MnB2 (P6/mmm), manganese-site tungsten, on 1 of 8 sublattice sites / HISS (remark: not the ground state) / density of states within about 0.4 eV of the Fermi level 0.166 states/eV per atom / spin polarisation near the Fermi level 40.65 % / net spin moment of the cell 23.65 μB / largest spin moment on one atom 3.678 μB
Ti8C5 (R-3m), titanium-site gallium (3-fold site), on 1 of 16 sublattice sites / r²SCAN / lattice constant a 6.118 Å / lattice constant c 14.80 Å / mean distance from the doped site to its 3 nearest neighbours 2.262 Å / change in volume per atom -0.478 %